First-principles data

formula, space group, case, method, remark, result
O3Sr2Zn, Pnma, "nitrogen atom occupying an oxygen lattice site (NO), site 4c at 0.02 0.25 0.4, in the growth that favours it most", r2SCAN with HSE06 band edges, -, defect formation enthalpy with the Fermi energy at midgap 2.24 eV
CuInZrSe3, Cmcm, Cu on Zr's site, r2SCAN with HSE06 band edges, further charges may be stable, ε(0/−) − E_v 0.00 eV; E_c − ε(0/−) 0.79 eV; ε(−/2−) − E_v 0.00 eV; E_c − ε(−/2−) 0.78 eV; ε(2−/3−) − E_v 0.01 eV; E_c − ε(2−/3−) 0.78 eV
monoclinic O7P2Si (100), -, 2 O termination above O and O, r²SCAN, -, γ_surf 0.95 J m-2
F14Sr4Zn3 (10-10), P-62m, "F termination above Sr2ZnF4, from the bulk band edges", HSE06, -, electron affinity χ 1.43 eV
Cs2O4Te (010), Pnma, "O termination above Cs2TeO2, from the bulk band edges", r²SCAN, -, electron affinity χ 2.99 eV
HfO4Zr, Pc, "tantalum–vacancy complex (TaHf–VHf), an ordered alloy", HSE06, Ta_Hf–v_Hf(-4) may not be converged, magnetic moment (q = -4) 1 Bohr magnetons
perovskite LaO3Rh (001), -, "2 O termination above O, from the bulk band edges", HSE06, -, ionization potential 5.32 eV
InBr3, R-3, Br vacancy, r2SCAN+rVV10 with HSE06 band edges, -, ε(+/−) − E_v 2.76 eV; E_c − ε(+/−) 1.05 eV
BN1−xPx (x = 0.125), P6_3/mmc, random substitutional alloy, r2SCAN+rVV10, "The cell didn't keep the structure that is given, since its atoms moved up to 1.7 Å from their sites, so its values are those of a distorted form", E_f -1.12 eV atom⁻¹
In3Ni2Y3 (11-20), P-62m, Y termination above 2 Ni, r²SCAN, -, workfunction 3.64 eV
C24H28Nd2O26 (110), P-1, "O (out of 4 O) termination above 3 H (out of CH4O), CHO (out of CH4O), 3 O (out of 4 O) and H, from the bulk band edges", HSE06, 4f levels left out, ionization potential 5.70 eV
PbFCl-type FNdS (001), -, "S termination above Nd, from the bulk band edges", r²SCAN, 4f levels left out, ionization potential 6.71 eV
MnO3Sr (010), C222_1, "a half-occupied layer of Sr2O2 termination above 2 O, from the bulk band edges", HSE06, -, electron affinity χ 2.14 eV
Ga4O8Si, C2/m, "chlorine atom occupying an oxygen lattice site (ClO), site 4i at 0.35 0 0.54, in the growth that favours it most", r2SCAN with HSE06 band edges, -, "defect formation energy ΔH_D,q (q = +1, E_F = E_V) -1.12 eV; defect formation energy ΔH_D,q (q = 0, E_F = E_V) 2.53 eV; defect formation energy ΔH_D,q (q = -1, E_F = E_V) 6.62 eV"
CaGaSn, P63/mmc, "(10-14) surface, ending in Ga over Sn", r²SCAN, -, out-of-plane displacement of outer gallium atoms (positive away from the slab centre) -0.68 angstrom
MnNbO4 (100), C2/m, "O termination above Nb, from the bulk band edges", r2SCAN+U, -, electron affinity χ 7.50 eV